| Crystal | Symmetry | Method | Energy of mixing ΔE_mix (reference states: YScAlN3 and InScAlN3, both in space group Imm2) [meV per atom] | Hole effective mass (harmonic mean over directions) [mₑ] |
|---|---|---|---|---|
| YInSc2Al2N6 | C2 | GGA-PBE | -11.67 | 0.443 |